Computed values

Formula	Symmetry	Functional	Bulk elastic modulus [GPa]
RuTa3CN3	Pm, #6	DFT (PBEsol)	307
CoAg7	Fmmm	MACE-MPA-0 (machine-learned potential)	89